Relaxed structures from a DFT study of interstitial H near the interface of Si2N2O on Si(001)

They can include metastable forms and reference structures, such as a clean host or a free molecule. Learned potentials proposed many of the starting structures, and made any amorphous part.

A periodic cell (H17N100O50Si322, net moment 1 μB), relaxed in HSE06:
489
Lattice="11.5491 11.5491 0 -11.5491 11.5491 0 -0.0578 0.2343 28.0609" pbc="T T T"
O -4.204 7.481 0.089
O 7.313 7.497 0.079
N -0.208 0.215 0.189
N -0.222 11.77 0.162
N 3.515 14.86 0.371
N -8.076 14.832 0.452
Si -2.008 3.956 0.719
Si -5.009 11.495 0.677
Si 6.555 11.5 0.677
Si -2.049 15.459 0.739
Si 5.854 7.638 0.846
Si -5.664 7.625 0.857
Si 1.35 7.702 0.873
Si -10.156 11.801 0.912
Si 1.384 11.848 0.884
Si 1.358 19.267 0.919
Si -1.082 7.797 1.016
Si -1.847 11.647 0.977
Si 9.715 11.648 0.994
Si -6.468 15.232 0.973
Si 5.106 15.232 0.952
Si -1.077 19.342 1.02
Si 2.084 15.535 1.148
Si 2.08 3.747 1.409
Si 1.894 9.753 2.026
Si -1.934 5.876 2.118
Si -5.585 9.639 2.095
Si 5.958 9.645 2.09
Si -9.648 9.744 2.052
Si -5.724 13.341 2.143
Si 5.83 13.35 2.132
Si -1.934 17.409 2.106
Si -1.978 2.073 2.239
Si 5.572 5.715 2.189
Si 5.581 17.256 2.197
Si -1.79 9.677 2.257
Si -2.012 13.601 2.259
Si -1.791 21.221 2.264
Si 1.887 5.879 2.353
Si 1.684 13.595 2.414
Si 1.916 17.49 2.377
Si 1.731 1.835 2.591
Si -7.642 9.731 3.389
Si 3.894 9.738 3.372
Si -3.917 5.807 3.464
Si 3.816 13.443 3.494
Si -3.92 17.357 3.456
Si -0.084 5.765 3.623
Si -3.762 9.609 3.571
Si 7.781 9.607 3.568
Si 0.098 9.729 3.615
Si -7.674 13.387 3.578
Si -3.907 13.528 3.61
Si 7.66 13.54 3.587
Si -0.079 17.306 3.613
Si 0.093 21.277 3.629
Si 3.8 5.903 3.681
Si -0.177 13.573 3.746
Si 3.823 17.461 3.7
Si -0.198 1.999 3.795
Si -3.872 3.928 4.907
Si -3.868 7.699 4.922
Si -0.018 7.756 4.929
Si -7.683 7.877 4.927
Si 3.858 7.874 4.909
Si -3.842 11.565 4.922
Si 3.829 11.571 4.888
Si 7.708 11.574 4.906
Si -7.711 15.408 4.879
Si 3.837 15.411 4.872
Si -3.878 15.479 4.907
Si -3.871 19.246 4.918
Si -0.017 19.297 4.927
Si -7.685 11.524 4.951
Si -0.028 11.606 5.014
Si -0.065 3.929 5.063
Si 11.502 11.586 5.052
Si -0.069 15.476 5.057
Si 5.763 11.598 6.249
Si -2.002 3.921 6.346
Si 1.935 3.878 6.281
Si -1.947 7.74 6.305
Si -5.779 7.787 6.31
Si 1.924 7.775 6.277
Si 5.761 7.786 6.298
Si -9.619 11.598 6.316
Si -5.761 11.572 6.298
Si -1.96 11.579 6.339
Si 1.93 11.607 6.3
Si 1.933 15.429 6.275
Si -5.803 15.471 6.26
Si -2.005 15.472 6.342
Si 5.746 15.469 6.253
Si -1.949 19.285 6.303
Si 1.923 19.322 6.281
Si 9.567 11.567 6.358
Si 1.942 5.816 7.616
Si 5.736 5.829 7.642
Si -5.784 13.542 7.619
Si 5.762 13.542 7.61
Si 1.941 17.362 7.616
Si 5.739 17.374 7.641
Si -1.96 5.829 7.695
Si -5.772 9.693 7.695
Si -1.969 9.663 7.693
Si 1.9 9.687 7.66
Si 5.762 9.711 7.66
Si 9.569 9.652 7.702
Si -9.623 13.53 7.661
Si -1.966 13.53 7.668
Si 1.925 13.533 7.654
Si 9.581 13.528 7.673
Si -1.962 17.377 7.694
Si 1.898 21.229 7.672
Si -0.018 1.989 9
Si -3.897 5.821 9.031
Si 0.013 5.79 8.984
Si 3.824 5.81 9.017
Si -7.718 9.702 9.031
Si -0.016 9.681 9.024
Si 3.832 9.709 9.019
Si -3.888 13.543 9.019
Si -0.017 13.54 8.997
Si 7.656 13.543 9.017
Si -7.699 13.561 9
Si 3.849 13.562 8.995
Si 0.011 17.339 8.984
Si -3.898 17.372 9.03
Si 3.825 17.356 9.016
Si -0.022 21.226 9.03
Si -3.879 9.702 9.074
Si 7.65 9.704 9.061
Si 0.008 7.712 10.323
Si 3.828 7.749 10.331
Si 0.006 19.258 10.326
Si 3.827 19.292 10.337
Si -0.005 3.889 10.399
Si -3.897 7.747 10.369
Si 7.643 7.751 10.364
Si -11.567 11.632 10.367
Si -0.017 11.634 10.364
Si -7.711 11.666 10.371
Si -3.887 11.657 10.413
Si 3.838 11.667 10.367
Si 7.658 11.656 10.409
Si -7.732 15.446 10.418
Si -3.885 15.441 10.415
Si -0.005 15.438 10.399
Si 3.817 15.444 10.417
Si 7.662 15.44 10.415
Si -1.929 7.718 11.64
Si -1.935 19.269 11.636
Si -5.826 7.718 11.71
Si 5.72 7.721 11.709
Si 1.92 7.754 11.692
Si -1.933 11.649 11.728
Si 9.613 11.647 11.727
Si -9.637 11.707 11.723
Si 1.913 11.708 11.721
Si 1.918 19.299 11.695
Si -1.936 3.885 11.763
Si 1.894 3.892 11.815
Si -5.821 11.671 11.775
Si 5.727 11.673 11.773
Si -5.815 15.425 11.79
Si -1.936 15.436 11.763
Si 1.894 15.441 11.814
Si 5.733 15.426 11.791
Si -1.922 9.649 12.945
Si -1.922 21.197 12.945
Si -9.643 9.735 12.951
Si -5.852 9.67 12.986
Si 1.906 9.738 12.95
Si 5.697 9.673 12.986
Si -1.972 5.852 13.059
Si 1.922 5.868 13.112
Si -5.803 17.362 13.111
Si -1.973 17.403 13.059
Si 1.921 17.414 13.115
Si 5.745 17.36 13.114
Si -1.894 1.975 13.177
Si -1.892 13.526 13.177
Si -9.661 13.54 13.261
Si 1.888 13.54 13.261
Si -5.83 13.555 13.253
Si 5.72 13.556 13.253
Si -3.88 9.541 14.201
Si 7.671 9.542 14.2
Si -7.776 9.692 14.334
Si 3.773 9.698 14.333
Si 0 9.828 14.275
Si 0.001 21.372 14.275
Si -0.055 5.993 14.386
Si -0.055 17.54 14.389
Si -3.874 5.776 14.463
Si 3.852 5.801 14.502
Si -3.817 13.487 14.521
Si 7.731 13.488 14.523
Si -3.874 17.327 14.462
Si 3.85 17.349 14.507
Si -0.034 2.037 14.688
Si -7.76 13.53 14.704
Si 3.789 13.533 14.703
Si -0.034 13.589 14.689
Si -3.892 11.366 15.587
Si 7.661 11.366 15.587
Si -3.952 7.75 15.725
Si 3.777 7.806 15.711
Si -0.025 8.002 15.662
Si -3.946 19.3 15.725
Si 3.773 19.352 15.719
Si -0.021 19.548 15.666
Si -0.001 4.192 15.842
Si -0.001 15.741 15.849
Si -3.737 3.892 15.897
Si -7.751 11.433 15.903
Si 3.799 11.44 15.903
Si -0.11 11.494 15.938
Si -3.735 15.441 15.893
Si -0.108 23.039 15.937
Si 3.809 4.003 16.074
Si 3.803 15.552 16.08
Si -2.001 8.229 16.901
Si -5.704 10.686 16.892
Si 5.847 10.688 16.889
Si -1.995 19.779 16.906
Si 5.655 8.176 17.047
Si 1.854 7.873 17.07
Si -5.898 8.175 17.053
Si 1.851 19.415 17.085
Si -2.186 11.123 17.158
Si 9.368 11.123 17.159
Si -5.653 15.215 17.219
Si 5.89 15.218 17.223
Si -1.822 4.431 17.306
Si 1.802 4.647 17.309
Si -9.717 11.095 17.253
Si 1.832 11.111 17.253
Si -1.823 15.981 17.309
Si 1.797 16.195 17.326
N 1.688 6.309 18.008
N 1.912 9.453 17.969
N -2.457 9.595 18.038
N 9.102 9.597 18.041
O -2.266 12.549 18.005
O 9.289 12.554 18.002
N 1.685 17.855 18.029
N 1.906 20.992 17.984
H -1.497 3.364 18.273
N -5.462 13.741 18.25
N 6.08 13.743 18.255
H -1.5 14.91 18.271
O -6.228 7.26 18.417
O 5.33 7.256 18.407
O 1.499 3.492 18.453
Si -1.785 6.594 18.454
O 1.494 15.052 18.483
Si -1.78 18.143 18.46
N -9.608 12.198 18.594
N 1.941 12.215 18.6
N -5.235 16.235 18.613
N 6.296 16.238 18.62
Si -5.397 12.045 18.723
Si 6.157 12.047 18.719
N -3.292 7.168 19.086
N -3.284 18.72 19.089
Si 1.733 2.2 19.391
Si 5.509 5.974 19.407
Si 1.729 13.761 19.421
Si 5.495 17.527 19.418
Si -3.256 8.864 19.468
Si 8.304 8.865 19.472
Si -2.703 13.005 19.486
Si 8.846 13.008 19.481
Si -4.904 14.806 19.495
Si 6.634 14.809 19.499
N -0.527 7.052 19.626
N -6.693 11.214 19.6
N 4.86 11.221 19.595
N -0.529 18.601 19.641
Si 1.119 6.561 19.661
Si 1.662 9.462 19.672
Si -8.233 11.892 19.707
Si 3.319 11.899 19.704
Si 1.113 18.11 19.683
Si 1.659 21.009 19.69
H -3.648 6.689 19.906
O -4.736 9.402 19.936
O 6.82 9.401 19.924
N -4.062 12.036 19.876
N 7.494 12.033 19.872
N -8.175 13.603 19.941
H -3.642 18.242 19.909
N 4.119 5.131 19.979
O 0.084 9.664 20.007
N 3.368 13.606 19.97
N -3.303 14.566 19.957
N 8.237 14.567 19.951
N 4.102 16.688 19.997
O 0.084 21.206 20.038
N 2.107 7.916 20.321
N 2.105 19.463 20.343
O -1.429 12.721 20.443
O 10.112 12.72 20.447
N -9.028 10.636 20.616
N 2.531 10.632 20.601
Si -7.425 14.962 20.64
N 1.357 5.305 20.741
Si -0.705 8.414 20.693
Si 5.517 10.026 20.743
Si 4.113 14.971 20.661
Si -0.703 19.954 20.72
O -5.294 6.483 20.824
O 6.267 6.483 20.813
Si -6.039 10.028 20.759
O -5.837 14.66 20.831
O 5.704 14.673 20.838
N 1.337 16.867 20.784
N 0.806 2.478 20.893
N -2.32 8.814 20.924
N 0.804 14.046 20.933
N -2.318 20.362 20.937
Si 3.005 5.471 21.22
Si 2.993 17.032 21.242
N -6.826 8.606 21.44
N 4.731 8.604 21.424
Si -0.7 2.076 21.578
Si -4.072 11.904 21.594
Si 7.493 11.897 21.589
Si -0.708 13.621 21.586
Si -3.117 3.268 21.663
Si 1.355 3.882 21.735
Si -3.119 14.818 21.671
O -1.508 3.502 21.758
Si 3.078 8.141 21.784
O -1.509 15.047 21.779
Si 1.337 15.454 21.789
Si 3.07 19.695 21.81
N 3.067 3.877 21.856
N 3.054 15.438 21.878
N -5.544 11.167 21.997
N 6.024 11.151 21.984
H -3.853 4.444 22.106
Si -5.651 7.458 22.103
Si 5.91 7.46 22.09
H -3.857 15.995 22.107
O -0.036 8.203 22.159
O -0.043 19.729 22.19
Si -9.139 10.799 22.293
Si 2.422 10.784 22.275
N -2.855 10.991 22.337
N 8.704 10.991 22.351
N 3.07 6.589 22.484
Si -2.874 9.308 22.465
Si 8.685 9.307 22.48
N -3.517 13.332 22.485
N 8.037 13.33 22.479
N 3.058 18.143 22.513
N -4.387 8.485 22.73
N 7.173 8.48 22.733
O -7.955 11.751 22.743
O 1.082 11.455 22.821
O 3.614 11.712 22.756
O -10.468 11.47 22.861
N -8.978 9.272 22.991
N 2.571 9.257 22.969
N -0.801 1.447 23.207
Si -6.436 11.912 23.235
Si 5.138 11.883 23.226
N -0.803 12.976 23.206
N 0.775 4.225 23.334
N 5.39 6.399 23.449
Si -2.419 12.278 23.401
Si 9.142 12.288 23.403
N -6.424 13.62 23.42
N 5.159 13.594 23.385
H -5.556 14.134 23.442
H 6.032 14.1 23.397
N 0.792 15.81 23.436
N -6.176 6.398 23.469
H -4.768 8.829 23.61
H 6.791 8.803 23.621
Si -0.478 8.077 23.71
Si -0.464 19.622 23.752
Si 0.808 1.137 23.903
O -3.626 6.055 23.862
N -1.067 6.506 23.88
N -1.827 9.141 23.898
Si 0.808 12.65 23.881
O -3.608 17.598 23.87
N -1.816 20.691 23.917
Si 3.783 5.997 23.962
N 2.191 13.692 23.963
N -9.394 13.753 24.007
Si 3.767 17.532 23.988
N -1.03 18.049 23.962
Si -0.286 5.079 24.258
Si -7.736 14.195 24.332
Si 3.861 14.164 24.302
N 3.47 4.364 24.441
N 3.485 15.876 24.444
Si -0.246 16.646 24.428
Si -5.036 5.987 24.622
Si 2.154 9.356 24.619
Si -5.029 17.547 24.617
Si 2.169 20.906 24.649
Si 1.838 3.813 24.712
Si 1.88 15.246 24.684
Si -2.357 5.952 24.811
N 0.851 8.194 24.801
N -6.158 11.387 24.828
N 5.443 11.379 24.82
Si -2.354 17.494 24.84
N 0.868 19.75 24.848
H 1.68 10.673 24.915
N -3.028 11.589 24.904
N 8.559 11.613 24.92
N -1.686 4.365 24.987
H -9.83 10.682 24.953
N -1.687 15.91 25.037
H -6.355 10.445 25.135
H 5.246 10.438 25.132
Si -2.345 10.054 25.268
Si 9.221 10.067 25.283
O -5.019 16.074 25.289
O 6.541 16.055 25.275
N 3.22 6.839 25.365
O 0.553 12.279 25.442
N 3.203 18.348 25.404
O -10.986 12.284 25.459
N 0.793 5.421 25.601
O 6.429 7.182 25.737
O 3.408 9.345 25.725
Si 1.524 6.957 25.781
O -5.112 7.151 25.762
O -8.127 9.307 25.753
N 0.695 17.049 25.861
Si 1.509 18.519 25.87
N 4.133 13.631 25.967
N -7.443 13.654 26
O -3.46 9.209 26.108
O 8.097 9.223 26.115
Si -6.145 12.56 26.076
Si 5.443 12.552 26.068
N -4.689 13.527 26.147
O -2.632 6.706 26.222
N 6.889 13.534 26.158
O -2.661 18.248 26.245
O -1.137 10.502 26.268
N -1.764 13.3 26.339
N 1.64 14.776 26.348
O -1.127 22.061 26.293
N 1.661 3.266 26.396
Si -1.751 3.481 26.445
Si -3.3 12.543 26.372
Si 8.286 12.566 26.389
N 9.825 13.329 26.376
Si -0.579 12.036 26.537
Si -1.799 14.993 26.465
Si -3.847 7.726 26.596
Si 3.51 7.988 26.625
Si 10.992 12.044 26.562
Si -4.684 15.186 26.629
Si 6.905 15.195 26.626
Si -3.86 19.291 26.592
Si 3.532 19.499 26.655
Si 0.828 4.515 27.172
Si -8.623 13.973 27.195
Si 2.948 13.969 27.15
N 1.932 7.691 27.319
Si 0.802 15.951 27.265
N -3.138 3.917 27.373
N -3.185 15.441 27.393
N 1.975 19.198 27.396
O -6.103 11.694 27.468
O 5.47 11.69 27.46
O -5.795 15.735 27.624
O 5.824 15.772 27.636
N -0.724 4.13 27.666
O -6.852 8.016 27.737
O 4.657 8.034 27.729
H -1.557 8.157 27.669
N -0.764 15.544 27.706
H -1.542 19.708 27.67
O -9.151 12.545 27.826
O 2.41 12.549 27.791
H 1.545 5.542 27.937
N -3.412 11.845 28.006
N 8.158 11.855 28.015

A periodic cell (H17N100O50Si322, charge -1), relaxed in HSE06:
489
Lattice="11.5491 11.5491 0 -11.5491 11.5491 0 -0.0578 0.2343 28.0609" pbc="T T T"
O -4.197 7.498 0.084
O 7.334 7.489 0.095
N -0.221 0.225 0.169
N -0.228 11.772 0.169
N -8.064 14.884 0.376
N 3.508 14.861 0.373
Si -5.012 11.495 0.681
Si 6.542 11.505 0.674
Si -2.044 15.459 0.735
Si -2.359 3.942 0.757
Si -5.654 7.622 0.858
Si 5.876 7.638 0.865
Si 1.359 7.753 0.913
Si -10.173 11.877 0.902
Si 1.377 11.874 0.896
Si -6.468 15.243 0.945
Si 5.129 15.237 0.909
Si 1.364 19.307 0.915
Si -1.067 7.797 1.037
Si -1.85 11.647 0.988
Si 9.703 11.671 0.989
Si -1.072 19.356 1.019
Si 2.048 4.016 1.145
Si 2.09 15.558 1.145
H -3.784 4.086 1.433
Si -9.655 9.801 2.047
Si 1.9 9.799 2.04
Si -1.862 5.846 2.111
Si -5.583 9.64 2.097
Si 5.965 9.655 2.098
Si -5.738 13.359 2.126
Si 5.835 13.368 2.116
Si -1.919 17.415 2.099
Si -1.992 2.09 2.237
Si 5.588 5.713 2.195
Si 5.637 17.242 2.177
Si -1.787 9.678 2.263
Si -2.017 13.609 2.259
Si -1.792 21.237 2.253
Si 1.674 2.08 2.423
Si 1.928 5.977 2.375
Si 1.68 13.626 2.417
Si 1.934 17.522 2.367
Si -3.861 5.828 3.438
Si -7.647 9.755 3.379
Si 3.902 9.762 3.379
Si -7.744 13.461 3.494
Si 3.822 13.46 3.48
Si -3.902 17.363 3.454
Si -0.049 5.801 3.629
Si -3.76 9.613 3.577
Si 7.788 9.622 3.573
Si 0.1 9.748 3.624
Si -3.92 13.541 3.599
Si 7.66 13.533 3.582
Si -0.062 17.323 3.605
Si 0.09 21.299 3.622
Si -0.188 2.036 3.746
Si 3.832 5.931 3.695
Si -0.181 13.59 3.748
Si 3.858 17.478 3.666
Si -3.865 3.942 4.878
Si -3.856 7.698 4.922
Si 0.002 7.776 4.942
Si -7.672 7.889 4.91
Si 3.869 7.901 4.918
Si -7.717 11.589 4.891
Si -3.847 11.58 4.912
Si 3.834 11.596 4.889
Si 7.702 11.588 4.913
Si -7.713 15.43 4.872
Si 3.846 15.433 4.856
Si -3.873 15.488 4.904
Si -3.862 19.257 4.915
Si -0.011 19.315 4.918
Si -0.03 0.078 5.02
Si -0.059 3.948 5.049
Si -0.029 11.625 5.017
Si -0.063 15.495 5.054
Si 5.759 15.487 6.236
Si -2.001 3.939 6.329
Si 1.934 3.893 6.276
Si -5.772 7.806 6.3
Si -1.937 7.759 6.306
Si 1.936 7.797 6.289
Si 5.772 7.805 6.301
Si -9.619 11.617 6.301
Si -5.788 11.61 6.258
Si -1.966 11.596 6.335
Si 1.933 11.623 6.3
Si 5.763 11.61 6.258
Si 9.582 11.595 6.336
Si 1.944 15.445 6.265
Si -5.803 15.487 6.252
Si -1.999 15.487 6.34
Si -1.94 19.3 6.298
Si 1.933 19.333 6.267
Si 1.944 5.828 7.615
Si 5.738 5.844 7.638
Si -5.784 13.559 7.611
Si 5.767 13.564 7.605
Si 1.945 17.376 7.609
Si 5.741 17.389 7.63
Si -1.957 5.841 7.687
Si -9.643 9.695 7.657
Si -5.784 9.724 7.667
Si -1.966 9.681 7.691
Si 1.909 9.707 7.668
Si 5.766 9.726 7.667
Si 9.582 9.677 7.686
Si -9.619 13.545 7.655
Si -1.962 13.545 7.667
Si 9.587 13.549 7.662
Si 1.931 13.55 7.651
Si -1.958 17.392 7.691
Si -0.015 2.002 8.994
Si -3.895 5.835 9.023
Si 0.013 5.801 8.981
Si 3.827 5.82 9.016
Si -7.716 9.717 9.022
Si -0.014 9.696 9.025
Si 3.837 9.721 9.027
Si -7.697 13.573 8.996
Si -3.887 13.556 9.014
Si -0.012 13.552 8.994
Si 3.855 13.576 8.992
Si 7.662 13.557 9.01
Si 0.016 17.35 8.979
Si -3.896 17.384 9.027
Si 3.83 17.368 9.01
Si -0.014 21.239 9.019
Si -3.887 9.723 9.055
Si 7.663 9.722 9.054
Si 0.009 7.723 10.321
Si 3.829 7.758 10.333
Si 0.01 19.271 10.32
Si 3.83 19.304 10.33
Si -0.013 0.095 10.361
Si -0.002 3.9 10.397
Si -3.901 7.765 10.357
Si 7.648 7.766 10.359
Si -0.012 11.647 10.365
Si -7.709 11.676 10.368
Si -3.886 11.669 10.409
Si 3.844 11.682 10.369
Si 7.664 11.67 10.406
Si -0.002 15.45 10.397
Si -7.729 15.455 10.417
Si -3.884 15.452 10.412
Si 3.82 15.457 10.415
Si 7.665 15.453 10.41
Si -1.932 7.729 11.634
Si -1.931 19.278 11.634
Si -5.825 7.729 11.706
Si 5.723 7.73 11.707
Si 1.92 7.76 11.693
Si -9.634 11.715 11.721
Si -1.931 11.657 11.726
Si 1.918 11.716 11.722
Si 9.618 11.656 11.724
Si 1.922 19.309 11.691
Si -1.935 3.894 11.76
Si 1.896 3.9 11.814
Si -5.818 11.679 11.773
Si 5.733 11.681 11.773
Si -5.813 15.433 11.79
Si -1.934 15.443 11.761
Si 1.898 15.449 11.813
Si 5.737 15.434 11.789
Si -1.92 9.656 12.945
Si -1.92 21.205 12.945
Si -9.64 9.743 12.95
Si -5.851 9.678 12.987
Si 1.909 9.744 12.952
Si 5.698 9.68 12.987
Si -1.972 5.861 13.056
Si 1.923 5.873 13.114
Si -5.802 17.369 13.111
Si -1.971 17.41 13.057
Si 1.923 17.422 13.112
Si 5.747 17.369 13.111
Si -1.891 1.982 13.176
Si -1.891 13.532 13.177
Si -9.659 13.546 13.261
Si 1.891 13.547 13.262
Si -5.828 13.561 13.253
Si 5.723 13.563 13.254
Si -3.877 9.545 14.203
Si 7.671 9.546 14.201
Si -7.775 9.698 14.336
Si 3.774 9.698 14.337
Si 0.003 9.828 14.277
Si 0.003 21.377 14.276
Si -0.055 5.994 14.387
Si -0.053 17.543 14.388
Si -3.873 5.781 14.463
Si 3.853 5.803 14.505
Si -3.816 13.491 14.523
Si 7.734 13.491 14.524
Si -3.873 17.331 14.462
Si 3.852 17.353 14.506
Si -0.033 2.041 14.689
Si -7.759 13.534 14.706
Si 3.791 13.534 14.706
Si -0.031 13.59 14.689
Si -3.89 11.369 15.591
Si 7.659 11.368 15.591
Si -3.946 7.753 15.728
Si 3.776 7.805 15.719
Si -0.022 8.001 15.666
Si -3.947 19.303 15.726
Si 3.775 19.355 15.719
Si -0.02 19.551 15.665
Si -0.001 4.193 15.847
Si 0.001 15.742 15.847
Si -3.737 3.894 15.897
Si -7.752 11.438 15.908
Si 3.797 11.439 15.909
Si -0.108 11.494 15.942
Si -3.736 15.444 15.894
Si -0.108 23.043 15.941
Si 3.807 4.004 16.079
Si 3.807 15.553 16.08
Si -1.994 8.228 16.91
Si -5.703 10.687 16.893
Si 5.845 10.688 16.894
Si -1.994 19.779 16.905
Si 1.852 7.864 17.082
Si -5.895 8.174 17.054
Si 5.654 8.174 17.055
Si 1.852 19.416 17.084
Si -2.184 11.122 17.162
Si 9.366 11.123 17.162
Si -5.654 15.215 17.225
Si 5.893 15.215 17.227
Si -1.823 4.432 17.309
Si 1.799 4.642 17.322
Si -9.719 11.103 17.262
Si 1.83 11.102 17.263
Si -1.822 15.98 17.306
Si 1.8 16.191 17.325
N 1.685 6.302 18.025
N 1.908 9.443 17.979
N -2.45 9.595 18.044
N 9.101 9.595 18.044
O -2.264 12.551 18.007
O 9.284 12.552 18.004
N 1.686 17.852 18.026
N 1.905 20.994 17.983
H -1.502 3.361 18.273
N -5.462 13.74 18.256
N 6.081 13.74 18.259
H -1.501 14.91 18.27
O -6.225 7.254 18.415
O 5.327 7.252 18.416
O 1.497 3.493 18.474
Si -1.78 6.59 18.463
O 1.498 15.044 18.48
Si -1.78 18.14 18.456
N -9.61 12.206 18.607
N 1.937 12.205 18.61
N -5.24 16.234 18.621
N 6.302 16.234 18.623
Si -5.395 12.043 18.725
Si 6.153 12.043 18.727
N -3.287 7.167 19.087
N -3.287 18.713 19.083
Si 1.732 2.206 19.42
Si 5.504 5.971 19.419
Si 1.73 13.754 19.423
Si 5.498 17.522 19.419
Si -3.247 8.86 19.475
Si 8.303 8.857 19.472
Si -2.702 13.003 19.488
Si 8.847 13.005 19.487
Si -4.905 14.804 19.501
Si 6.638 14.805 19.505
N -0.528 7.036 19.645
N -6.691 11.213 19.602
N 4.857 11.211 19.603
N -0.529 18.593 19.637
Si 1.118 6.547 19.683
Si 1.659 9.446 19.683
Si -8.232 11.891 19.714
Si 3.315 11.887 19.718
Si 1.115 18.104 19.68
Si 1.659 21.002 19.688
H -3.649 6.687 19.905
O -4.729 9.399 19.936
O 6.819 9.393 19.924
N -4.058 12.032 19.877
N 7.493 12.029 19.875
H -3.644 18.234 19.903
N 4.114 5.127 19.994
O 0.083 9.643 20.023
N -8.175 13.6 19.962
N 3.369 13.597 19.969
N -3.304 14.563 19.962
N 8.239 14.562 19.961
N 4.105 16.68 19.995
O 0.084 21.198 20.036
N 2.108 7.902 20.337
N 2.107 19.456 20.337
O -1.429 12.716 20.445
O 10.124 12.721 20.439
N -9.024 10.626 20.612
N 2.523 10.616 20.608
Si -0.701 8.395 20.719
Si 5.518 10.013 20.75
Si -7.425 14.959 20.661
Si 4.114 14.962 20.662
Si -0.703 19.945 20.72
N 1.353 5.299 20.775
O -5.288 6.479 20.821
Si -6.035 10.022 20.755
O -5.835 14.661 20.838
O 5.705 14.668 20.84
N 1.338 16.859 20.779
O -5.282 18.024 20.823
N 0.812 2.486 20.931
N -2.316 8.801 20.935
N 0.803 14.04 20.933
N -2.319 20.343 20.936
Si 3.004 5.468 21.24
Si 2.994 17.023 21.239
N -6.822 8.598 21.43
N 4.73 8.592 21.431
Si -0.702 2.067 21.587
Si -4.064 11.892 21.595
Si 7.492 11.886 21.592
Si -0.707 13.614 21.59
Si -3.115 3.258 21.677
Si -3.117 14.81 21.677
O -1.506 3.492 21.77
Si 1.354 3.888 21.793
Si 3.079 8.13 21.803
O -1.508 15.039 21.781
Si 1.336 15.448 21.789
Si 3.077 19.683 21.804
N 3.071 3.877 21.881
N 3.053 15.429 21.873
N 6.025 11.137 21.989
N -5.534 11.151 21.995
H -3.855 4.432 22.117
Si 5.906 7.448 22.105
Si -5.647 7.455 22.101
H -3.855 15.986 22.116
O -0.034 8.188 22.186
O -0.038 19.721 22.186
Si -9.132 10.782 22.288
Si 2.414 10.768 22.284
N -2.848 10.981 22.34
N 8.711 10.977 22.335
N 3.068 6.581 22.507
Si -2.865 9.297 22.477
Si 8.684 9.295 22.479
N -3.513 13.32 22.486
N 8.04 13.316 22.482
N 3.057 18.133 22.509
N -4.378 8.47 22.737
N 7.167 8.475 22.736
O -7.945 11.734 22.734
O 3.606 11.722 22.711
O -10.469 11.444 22.847
O 1.073 11.428 22.838
N 2.584 9.249 22.991
N -8.968 9.257 22.984
N -0.8 1.423 23.206
Si -6.428 11.893 23.231
Si 5.121 11.864 23.222
N -0.802 12.967 23.208
N 0.804 4.26 23.415
Si -2.417 12.267 23.408
Si 9.139 12.265 23.406
N -6.41 13.603 23.4
N 5.155 13.573 23.387
H -5.537 14.108 23.446
H 6.033 14.07 23.436
N 0.793 15.808 23.435
N -6.177 6.405 23.46
N 5.382 6.385 23.466
H -4.743 8.781 23.636
H 6.78 8.823 23.613
Si -0.465 8.067 23.746
Si -0.46 19.616 23.749
Si 0.806 1.102 23.898
O -3.613 6.032 23.873
N -1.034 6.498 23.936
N -1.818 9.136 23.908
Si 0.805 12.633 23.889
O -3.607 17.599 23.873
N -1.817 20.676 23.911
Si 3.772 5.978 23.99
N -9.381 13.711 23.983
N 2.184 13.679 23.958
Si 3.769 17.523 23.987
N -1.028 18.045 23.958
Si 3.86 14.149 24.306
Si -7.719 14.171 24.316
Si -0.245 5.092 24.387
N 3.482 15.863 24.435
Si -0.24 16.646 24.431
N 3.47 4.334 24.466
Si -5.04 5.952 24.601
Si 2.169 9.337 24.647
Si -5.026 17.528 24.623
Si 2.185 20.898 24.643
Si 1.851 3.732 24.73
Si 1.879 15.233 24.676
Si -2.346 5.924 24.829
N 0.864 8.188 24.845
N 5.373 11.326 24.813
N -6.151 11.376 24.826
Si -2.35 17.486 24.839
N 0.873 19.752 24.842
H -9.793 10.682 24.942
H 1.723 10.668 24.932
N -3.031 11.579 24.907
N 8.526 11.571 24.899
N -1.668 4.345 24.99
N -1.681 15.902 25.033
H -6.342 10.433 25.132
H 5.126 10.394 25.115
O 6.455 15.987 25.161
Si -2.355 10.04 25.275
Si 9.209 10.043 25.279
O -5.004 16.043 25.266
N 3.209 6.812 25.394
O -10.993 12.245 25.447
O 0.548 12.255 25.447
N 3.203 18.338 25.404
O -8.106 9.293 25.739
N 0.735 5.454 25.812
O -5.111 7.079 25.779
O 6.43 7.141 25.763
O 3.413 9.311 25.762
Si 1.513 6.949 25.862
N 0.685 17.062 25.868
Si 1.51 18.525 25.873
N -7.443 13.637 25.982
N 4.111 13.607 25.966
O -3.488 9.185 26.079
O 8.087 9.194 26.107
Si -6.144 12.546 26.078
Si 5.401 12.498 26.063
N 6.838 13.47 26.098
O -2.623 6.698 26.229
N -4.691 13.516 26.15
O -2.653 18.232 26.25
O -1.156 10.492 26.285
N -1.762 13.291 26.332
N 9.794 13.291 26.32
N 1.632 14.781 26.34
O -1.141 22.041 26.285
N 1.595 3.207 26.379
Si -1.795 3.449 26.447
Si -3.3 12.536 26.377
Si 8.256 12.541 26.366
Si -0.584 12.024 26.546
Si 10.969 12.032 26.545
Si -1.79 14.984 26.462
Si 6.829 15.144 26.524
Si -3.849 7.699 26.592
Si -4.674 15.178 26.624
Si -3.857 19.267 26.603
Si 3.525 7.949 26.658
Si 3.542 19.491 26.653
N -3.229 3.884 27.228
Si -8.628 13.977 27.167
Si 2.94 13.976 27.154
Si 0.712 4.38 27.289
Si 0.803 15.959 27.263
N 1.968 7.638 27.389
N -3.176 15.431 27.386
N 1.98 19.213 27.392
O -6.103 11.681 27.467
O 5.442 11.656 27.466
O 5.742 15.728 27.529
O -5.764 15.767 27.616
N -0.859 4.045 27.722
O -6.844 8.013 27.735
O 4.689 8.021 27.741
H -1.532 8.164 27.685
N -0.759 15.535 27.705
H -1.537 19.712 27.667
O -9.131 12.548 27.815
O 2.396 12.558 27.793
N -3.413 11.845 28.012
N 8.138 11.857 28.006
